Task: estimate the a calculation of effective masses (r2SCAN on HSE06's structure, without spin-orbit coupling) result for SrCaO2 [R-3m, no. 166].
Answer: hole mass in the lightest direction 1.43 mₑ, hole mass in the heaviest direction 1.59 mₑ, holes' distance to the next band at their edge 0.02 eV, electrons' least distance to the next band, among the states near their edge 3.31 eV, holes' least distance to the next band, among the states near their edge 0.00 eV and distance from the electrons' edge to the other spin's 0.00 eV

Q: What does r2SCAN meta-GGA give for Zr2TcIr [Fm-3m, no. 225]?
A: The phonon-limited resistivity at 300 K along the best direction in r2SCAN is 7.84 μΩ cm, the ratio of the highest to the lowest resistivity by direction in r2SCAN is 1, the phonon-limited resistivity at 77 K by Ziman's formula in r2SCAN is 0.98 μΩ cm, the rise of the phonon-limited resistivity with temperature at 300 K in r2SCAN is 0.373 % per K, the Drude lifetime of the electrons at 300 K in r2SCAN is 38.7 fs and the plasma energy in r2SCAN is 4.01 eV.

Q: What does HSE06 hybrid DFT give for GaBP2 [R3m]?
A: The computed least direct gap is 2.05 eV.

Task: estimate the a thermal average over PBEsol's bands (fitted to HSE06's) result for Cs2KSb [F-43m] (carriers: electrons).
Answer: electrons' conductivity mass 0.19 mₑ

Task: estimate the optB86b-vdW result for NCl3 [P63].
Answer: formation energy 0.3 eV per atom

Q: What does r2SCAN+rVV10 give for Na5PS4Br2 [Amm2, no. 38]?
A: The computed least direct gap is 3.09 eV.

Q: What does r2SCAN+rVV10 give for Li4CdSb2 [R3m]?
A: The net magnetic moment is 0.0 μB per atom.

Task: estimate the r2SCAN+rVV10 result for HgUO4 [R-3m, no. 166].
Answer: static dielectric constant 27

Q: What does r2SCAN meta-GGA give for LiMoO3 [R3c]?
A: The net magnetic moment is 0.0 μB per atom.

Q: What does r2SCAN+rVV10 give for La2IrI [P6_3/mmc, no. 194]?
A: The formation energy is -1.2 eV per atom.

Q: What does isotropic Eliashberg theory in PBEsol give for Au2InPb3 [P-4m2]?
A: The superconducting temperature by isotropic Eliashberg theory is 1.6 K.

Task: estimate the HSE06+D3 result for SbF3 [C2].
Answer: net magnetic moment 0.0 μB per atom

Task: estimate the r2SCAN+rVV10 result for TlPbTe2Cl2 [P4mm, no. 99].
Answer: formation energy -0.8 eV per atom

Task: estimate the r2SCAN, from the optical spectrum result for Au2Sb4Te3 [P-3m1, no. 164].
Answer: plasma energy of the free electrons 5.30 eV

Task: estimate the r2SCAN, from the Fermi surface result for AgIr2S4 [Fd-3m, no. 227].
Answer: mean plasma frequency 2.09 eV

Task: estimate the phonons alone in PBEsol, at 300 K result for HfCuGe [I4/mmm, no. 139].
Answer: mean free path of electrons at 300 K 15.5 nm

Task: estimate the r2SCAN meta-GGA result for Ba2Nb3VO12 [P1, no. 1].
Answer: formation energy -3.0 eV per atom

Task: estimate the r2SCAN meta-GGA result for Ti3B2N2 [R-3m, no. 166].
Answer: density 5.05 g/cm³, energy above competing phases 35 meV/atom, cohesive energy 6.70 eV/atom and states at Fermi level 0.24 per eV per atom

Task: estimate the HSE06 hybrid DFT result for NaSbF6 [Fm-3m, no. 225].
Answer: computed band gap 7.7 eV

Task: estimate the r2SCAN+rVV10 result for SnTa2Se4 [R-3m, no. 166].
Answer: volume 23 Å³ per atom

Q: What does r2SCAN meta-GGA give for ScAlCO [P6_3mc, no. 186]?
A: The electronic permittivity by r2SCAN is 7.02.

Task: estimate the the Wannier-Mott model (on r2SCAN's masses and permittivity) result for RbAu [Cmcm, no. 63].
Answer: radius of the exciton by the Wannier-Mott model 35.1 Å and binding energy of the exciton by the Wannier-Mott model 0.026 eV

Task: estimate the DD-r2SCANH with spin-orbit coupling result for Bi2SiO5 [Cmc21].
Answer: computed band gap 4.5 eV

Q: What does r2SCAN+rVV10 give for CuHgSeI [Pna2_1, no. 33]?
A: The volume is 28 Å³ per atom.

Q: What does r2SCAN+rVV10 give for Rb6K2O [I4/mmm, no. 139]?
A: The density is 1.65 g/cm³ and the cohesive energy is 1.45 eV/atom.

Task: estimate the r2SCAN+rVV10 result for LiLaI2 [P-3m1, no. 164].
Answer: spin polarisation of the current, negative for the minority spin 0.0 %

Q: What does r2SCAN meta-GGA give for Ca2AuSb [Fm-3m, no. 225]?
A: The formation energy is -1.0 eV per atom.

Task: estimate the r2SCAN+rVV10 result for BaCuP [P2_13, no. 198].
Answer: hole mass in the heaviest direction 1.18 mₑ, holes' distance to the next band at their edge 0.00 eV, electrons' least distance to the next band, among the states near their edge 0.00 eV, holes' least distance to the next band, among the states near their edge 0.00 eV and complexity factor of the holes 10.9

Task: estimate the r2SCAN meta-GGA result for ScPtGe [Pnma, no. 62].
Answer: net magnetic moment 0.0 μB per atom

Task: estimate the r2SCAN meta-GGA result for MgCdPtO4 [Imma, no. 74].
Answer: formation energy -1.5 eV per atom

Q: What does Boltzmann equation in PET-OMAD, on a structure that the potential relaxed and DFT didn't give for CsBaSb [Pnma, no. 62] (temperature: 300)?
A: The share of the lattice thermal conductivity that is tunnelling between modes at 300 K by the Boltzmann equation in a learned potential is 12 %, the share of the heat-carrying phonons' scattering that is by four-phonon collisions at 300 K by the Boltzmann equation in a learned potential is 18 % and the free path beyond which half of the heat is carried at 300 K by the Boltzmann equation in a learned potential is 8.8 nm.

Q: What does Boltzmann equation in r2SCAN give for tetragonal AgO?
A: The mean lattice thermal conductivity at 300 K by the Boltzmann equation in r2SCAN is 3.42 W/(m K).